At the r2SCAN level, the (100) surface plane of Mn₇ZnN₂ (P4/mmm, No. 123) (terminated by Mn₄N₂ over Mn₃Zn and, on the other side, terminated by Mn₃Zn over Mn₄N₂) shows a mean surface energy of 1.38 J/m² and a mean tensile surface stress averaged over directions of 0.9 N/m. According to r2SCAN, the (111) surface of Cu2MnSn (Fm-3m) (ending in half a plane of Sn over Cu) has a work function of 4.8 eV. At the r2SCAN level, the (010) surface plane of Fe₅Ga (Cmmm, No. 65) (terminated by Fe over Fe and Fe) shows a work function of 4.8 eV. At the HSE06 level, C incorporated on the Al sublattice neighboring an O monovacancy in corundum (aluminium oxide) (remark: a lower state of C_Al–v_O(+4) may be missing; C_Al–v_O(+4) may not be converged; C_Al–v_O can rearrange into a lower defect) shows a binding energy (positive if they attract) (C_Al(+2) + v_O(+2) → C_Al–v_O(+4)) of 0.30 eV.